crystal, space group, case, functional, result
Ba-Ru-Pt-Ga compound Ba2RuPtGa6, R-3m, -, r²SCAN, magnitude of e²qQ/h at the Ru site 9.24 MHz; highest-frequency Ru NQR line 2.77 MHz; electric field gradient (EFG) Vzz at platinum nuclei 8.37 ×10²¹ V/m²; quadrupole asymmetry parameter for platinum 0.00
FeAsO4, Pmn21, -, r²SCAN + SOC, magnetic anisotropy constant K 0.061 MJ/m³; anisotropy energy E_ani 0.025 meV per magnetic atom
Ca-Y-Zn compound CaY2Zn, P4mm, -, r²SCAN, mean atoms-in-molecules (AIM) charge on Y 0.25 e
CaScAgAu, P4mm, 197Au Mössbauer spectrum, r²SCAN, ΔEQ(Au) -0.90 mm/s; electric field gradient (EFG) Vzz at gold nuclei -8.48 ×10²¹ V/m²; quadrupole asymmetry parameter for gold 0.00